Q: What does PET-MAD-S 1.6 (machine-learned potential) give for cubic AuGa<sub>2</sub>(111) surface (Fm-3m, no. 225) (7.0 Å thick)?
A: The γ<sub>surf</sub> is 0.77 J m⁻².

Q: What does optPBE-vdW give for WC-type BRu(11-20) surface (7.1 Å thick)?
A: The γ<sub>surf</sub> is 3.08 J m⁻².

Q: What does PET-MAD-S 1.6 (machine-learned potential) give for the (100) surface of BaCdAsF (P4/nmm) (8.8 Å film)?
A: The γ<sub>surf</sub> is 0.68 J m⁻².

Q: What does PET-MAD-S 1.6+D3(BJ) (machine-learned potential) give for monoclinic AsIrSb(001) surface (P2<sub>1</sub>/c, no. 14) (8.8 Å thick)?
A: The γ<sub>surf</sub> is 1.51 J m⁻².

Q: What does HSE12 give for orthorhombic Al<sub>5</sub>Co<sub>6</sub>Ti(010) surface (Cmmm, no. 65) (12.0 Å thick) (remark: doubtful: it includes the strain energy of another functional's geometry)?
A: The γ<sub>surf</sub> is 2.14 J m⁻².

Task: estimate the GGA-PBEsol result for cubic PSr<sub>2</sub>(001) surface (Fd-3m, no. 227) (9.3 Å thick).
Answer: γ<sub>surf</sub> 0.44 J m⁻²

Task: estimate the PET-OMat-S (machine-learned potential) result for trigonal CdSe<sub>3</sub>TeZn<sub>3</sub>(11-20) surface (P3m1, no. 156) (8.2 Å thick).
Answer: γ<sub>surf</sub> 0.12 J m⁻²

Task: estimate the r²SCAN result for orthorhombic Ge<sub>6</sub>Mo<sub>2</sub>W(100) surface (Fmmm, no. 69) (4.7 Å thick).
Answer: γ<sub>surf</sub> 1.69 J m⁻²

Q: What does r²SCAN give for rhombohedral BiLuO<sub>3</sub>(11-20) surface (R3c, no. 161) (8.8 Å thick)?
A: The γ<sub>surf</sub> is 1.12 J m⁻².

Q: What does GGA-PBEsol give for the (010) surface of EuF3 (Pnma) (10.5 Å film)?
A: The γ<sub>surf</sub> is 0.52 J m⁻².

Q: What does r²SCAN give for trigonal Pb<sub>5</sub>S<sub>4</sub>Se<sub>2</sub>Sn(10-10) surface (P-3m1, no. 164) (10.9 Å thick)?
A: The γ<sub>surf</sub> is 0.36 J m⁻².

Task: estimate the EAM (force field) result for trigonal Co<sub>2</sub>NiPt<sub>3</sub>(0001) surface (P-3m1, no. 164) (12.9 Å thick).
Answer: γ<sub>surf</sub> 2.60 J m⁻²

Task: estimate the HSE12 result for cubic I<sub>6</sub>Rb<sub>2</sub>Re(111) surface (Fm-3m, no. 225) (6.5 Å thick) (remark: not the ground state; doubtful: it includes the strain energy of another functional's geometry).
Answer: γ<sub>surf</sub> 0.04 J m⁻²

Task: estimate the HSE result for trigonal NiP<sub>2</sub>Si(11-20) surface (P3m1, no. 156) (3.4 Å thick) (remark: doubtful: it includes the strain energy of another functional's geometry).
Answer: γ<sub>surf</sub> 0.93 J m⁻²

Task: estimate the LDA result for rhombohedral KP<sub>3</sub>Zn<sub>4</sub>(11-20) surface (R-3m, no. 166) (8.0 Å thick) (remark: doubtful: it includes the strain energy of another functional's geometry).
Answer: γ<sub>surf</sub> 0.61 J m⁻²

Q: What does r²SCAN+rVV10 give for orthorhombic Cd<sub>4</sub>S<sub>4</sub>TeZn(010) surface (Imm2, no. 44) (8.3 Å thick)?
A: The γ<sub>surf</sub> is 0.49 J m⁻².

Task: estimate the HISS result for the (010) surface of Pd5Au2Zn2 (C2/m) (6.0 Å film) (remark: doubtful: it includes the strain energy of another functional's geometry).
Answer: γ<sub>surf</sub> 1.33 J m⁻²

Q: What does r²SCAN give for trigonal Br<sub>6</sub>CrCs<sub>2</sub>Li(10-10) surface (P-3m1, no. 164) (12.9 Å thick)?
A: The γ<sub>surf</sub> is 0.12 J m⁻².

Q: What does GGA-PBEsol give for the (10-10) surface of Ga3N2P (P31m) (10.2 Å film)?
A: The γ<sub>surf</sub> is 0.60 J m⁻².

Q: What does GGA-PBEsol give for tetragonal HfP<sub>3</sub>Y<sub>2</sub>(110) surface (I4/mmm, no. 139) (13.6 Å thick)?
A: The γ<sub>surf</sub> is 0.79 J m⁻².

Q: What does r²SCAN give for orthorhombic LaO<sub>2</sub>(100) surface (Immm, no. 71) (11.1 Å thick)?
A: The γ<sub>surf</sub> is 1.24 J m⁻².

Q: What does HSE give for the (101) surface of Sc8InS4 (I4/m) (3.4 Å film) (remark: doubtful: it includes the strain energy of another functional's geometry)?
A: The γ<sub>surf</sub> is 1.17 J m⁻².

Q: What does r²SCAN+SOC give for hexagonal Pt<sub>2</sub>Te(0001) surface (P6<sub>3</sub>/mmc, no. 194) (4.3 Å thick)?
A: The γ<sub>surf</sub> is 2.13 J m⁻².

Q: What does BEEF-vdW give for the (100) surface of CaYSe2F (P4/nmm) (7.9 Å film) (remark: doubtful: it includes the strain energy of another functional's geometry)?
A: The γ<sub>surf</sub> is 0.66 J m⁻².